Computed values

formula; symmetry; case; method; remark; result
Ga1 O6 Sb1 Sr2; I4/m; -; r²SCAN with HSE06 band edges; -; "p-type Fermi-level pinning energy relative to the valence band maximum 1.50 eV; EC − EF at the n-type dopability limit -0.22 eV"
Sr3O(CO4); I4/mcm; Y on Sr's site, site 8h at 0.18 0.68 0, in the growth that favours it most; r²SCAN with HSE06 band edges; -; "defect formation energy at the valence band maximum (q = +1) -1.80 eV; defect formation energy at the valence band maximum (q = 0) 3.58 eV; defect formation energy at the valence band maximum (q = -1) 9.79 eV"
wurtzite magnesium telluride; -; F at the Te position (F_Te); r²SCAN+rVV10 with HSE06 band edges; further charges may be stable; PL FWHM (300 K, hole capture, initial charge -1) 0.52 eV
Ga₃AlN₄ (gallium aluminum nitride); Cm; antisite N on the Al sublattice (N_Al), growth conditions most conducive to defect formation; r²SCAN with HSE06 band edges; -; defect formation energy E^f for a mid-gap Fermi level 9.01 eV
SrAgP (strontium silver phosphide); P6₃/mmc; Ag vacancy defect (Vac_Ag), growth conditions most conducive to defect formation; r²SCAN with HSE06 band edges; -; "defect formation energy at the valence band maximum (q = 0) 0.18 eV; defect formation energy at the valence band maximum (q = -1) 0.19 eV"
Al2 B2 Ca1 O7; R3̄c; neutral O vacancy defect (Vac_O), under O-rich growth conditions, 6a site at x = 0, y = 0, z = 0.25; r2SCAN; -; E_form 5.91 eV
CdAs; Pbca; neutral As vacancy, As-rich; r2SCAN; -; formation energy of the unrelaxed defect 2.46 eV
inverse spinel dizinc stannate; P4₁22; antisite Zn on the Sn sublattice (Zn_Sn), growth conditions most conducive to defect formation; r²SCAN with HSE06 band edges; further charges may be stable; "defect formation energy at the valence band maximum (q = -1) 4.23 eV; defect formation energy at the valence band maximum (q = -2) 6.18 eV"
Pt1 S1 Se1; C2/m; -; r²SCAN+rVV10; -; volume per atom 21.4 Å³ per atom
Y-Zn-Al compound YZnAl; P6₃/mmc; neutral Zn vacancy defect (Vac_Zn), zinc chemical potential at its upper limit; r2SCAN; -; E_form 2.07 eV
thulium oxide iodide (TmOI); P4/nmm; Eu at the Tm position (Eu_Tm); r²SCAN+rVV10 with HSE06 band edges; 4f levels left out; "(−/0) CTL above the VBM 1.95 eV; (−/0) CTL below the CBM 2.32 eV"
benchrotrene (C₉H₆CrO₃); P2₁/m; O vacancy defect (Vac_O), defect at 4f (0.43, 0.06, 0.28), referenced to the host's decomposition phases; r²SCAN+rVV10 with HSE06 band edges; -; "defect formation energy at the valence band maximum (q = +1) 3.38 eV; defect formation energy at the valence band maximum (q = 0) 3.12 eV; defect formation energy at the valence band maximum (q = -1) 6.84 eV"